DFT results

Calculations on a two-dimensional (2D) nanosheet of GaSF (R3m, No. 160) (1 layer) with rVV10 yield a calculated E_gap of 3.12 eV.
Calculations on ordered Na0.5Li0.5CN (Pmc2_1, No. 26) with PBEsol (remark: doubtful: the cell and its end members may not have kept one structure) yield an energy of mixing ΔE_mix (reference states: LiCN and NaCN, both in space group Pnma) of 8.305 meV atom⁻¹.
Calculations on Zn2MgS2Se (Imm2, No. 44) with HSE06 yield a calculated widest gap in the density of states around EF of 3.214 eV and a calculated E_LUMO − E_HOMO of 3.214 eV.
Calculations on a neutral Au vacancy (site 4 of 5) in Au12Ag3Cu intermetallic (P4/mmm, No. 123) (32-atom cell, from the pure elements) with SOGGA11 (remark: doubtful: it includes the strain energy of another functional's geometry) yield a formation enthalpy of 0.68 eV.
Calculations on Te substituting for S in CdI2-type SiS2 (P-3m1) (1 in 48) with r²SCAN+D3(BJ) yield a substitutional energy of 1.75 eV.
Calculations on a Pt dopant on a Cu site (site 2 of 3) in Sr4Cu3Ga intermetallic (Pmm2, No. 25) (1 in 12) with r2SCAN yield a substitutional energy of -2.05 eV.
With HSE06, we obtain for the (10-10) surface plane of WRu5 intermetallic (P-62m, No. 189) (8.2 Å film) (remark: doubtful: it includes the strain energy of another functional's geometry) a surface energy of 3.59 J/m².
Calculations on the (001) surface of Co5Pt2 (C2/m) (11.4 Å film) with N12 yield a magnetic moment per atom of 1.33 μB/atom.
With r2SCAN, we obtain for the (100) surface of BaNiSnGe2 (I4mm) (9.1 Å film) a vacuum work function of 3.47 eV.
Calculations on LiFrPo (P4/nmm, No. 129) with HSE06 yield a calculated E_gap of 1.83 eV.
Calculations on a neutral Zn antisite on the Cu site in PdCuZn2 intermetallic (Fm-3m, No. 225) (32-atom cell) with PBEsol yield a density of states within about 0.4 eV of the Fermi energy of 0.297 states/eV per atom.
Calculations on β-lead dioxide(100) surface (12.5 Å film) with N12 yield a surface energy of 0.73 J/m².
Calculations on a neutral Y vacancy (next to 3 P and 3 S) in Y8CP3S4 (R-3m, No. 166) (32-atom cell) with r2SCAN yield a density of states within about 0.4 eV of the Fermi energy of 0.184 states/eV per atom.
Calculations on nadorite (PbSbO2Cl) with LDA yield an E_f of -1.42 eV atom⁻¹.
With mBEEF, we obtain for Y2GeAs(010) surface (Cmcm, No. 63) (11.1 Å film) (remark: doubtful: it includes the strain energy of another functional's geometry) a surface energy of 0.75 J/m².
Calculations on a Pd dopant on a Ge site in TiZr2GeO8 (P2, No. 3) (1 in 4) with HSE06 yield a substitutional energy of 4.91 eV.
Calculations on ordered Sn0.125Ge0.75Si0.125 (I-4, No. 82) with r2SCAN yield a strong-absorption onset (α = 10 μm⁻¹) of 1.540 eV, a R(589 nm) of 44.97 %, a real part of the complex refractive index at 589 nm of 4.452, an optical extinction coefficient at a wavelength of 589 nm of 1.625, a real part of the complex refractive index at 193 nm of 0.878 and an optical extinction coefficient at a wavelength of 193 nm of 2.573.
Calculations on a neutral Bi vacancy in LaAuBi intermetallic (P6_3/mmc, No. 194) (36-atom cell, from the pure elements) with PET-OMat-S+D3(BJ) (machine-learned potential) yield a formation enthalpy of 2.13 eV.
Calculations on a film, in (10-10) orientation, of Fe6Co5Ni intermetallic (about 10 Å thick ({211} on the underlying cubic axes)) with r2SCAN yield a density of states within about 0.2 eV of the Fermi energy of 0.553 states/eV per atom, a spin polarization ratio near the Fermi energy of -55.81 % and a largest atomic spin magnetic moment of 3.278 μB.
With PBEsol, we obtain for Co3Ga2Ge2 (cobalt gallium germanide) (C2/m, No. 12) (remark: doubtful: it relaxed to a cell whose proportions differ from the given one's by over 8%) a calculated E_gap of 0.00 eV.
Calculations on Fe2Pr2O3Se2(100) surface (I4/mmm, No. 139) (3.9 Å film) with PBEsol yield a surface energy of 0.71 J/m².
Calculations on a W dopant on a Ta site in TaMnGe (tantalum manganese germanide) (P-62m, No. 189) (1 in 9) with HSE06 (remark: doubtful: it includes the strain energy of another functional's geometry) yield a substitutional energy of 1.00 eV.
Calculations on orthorhombic Pt3Si(100) surface (8.3 Å film) with r2SCAN yield a density of states within about 0.2 eV of the Fermi energy of 0.510 states/eV per atom.
With r2SCAN, we obtain for a Na dopant on a La site in LaCuO3 (lanthanum copper oxide) (R-3c, No. 167) (1 in 8) a substitutional energy of 7.50 eV.